Calculated properties

compound  space group  case  theory  remark  result
4H-SiC  P63mc, #186  C antisite on the Si site neighboring Ga incorporated on the Si sublattice (C_Si–Ga_Si), charge-state-specific ground-state geometry  HSE06  not checked against measurements  relaxation volume of the defect with charge 0 -5.7 Å3; slope of the defect formation energy versus biaxial strain in the (001) plane (tensile positive) for charge state 0 180 meV/%; rate of change of the formation energy with uniaxial-stress tensile strain along [100], q = 0, lowest value over orientations 30 meV/%; maximum ∂E_form/∂ε over orientations, uniaxial tension along [100] with lateral relaxation, charge state 0 91 meV/%
Cu2O  Pn-3m  Cl on O's site next to Zn on Cu's site, in its lowest form at each charge  DD-r2SCAN  not checked against measurements  relaxation volume ΔV_rel of the +1 charge state, Fermi energy at the valence band edge 18.5 Å3; relaxation volume for q = +1, E_F at the CBM 21.8 Å3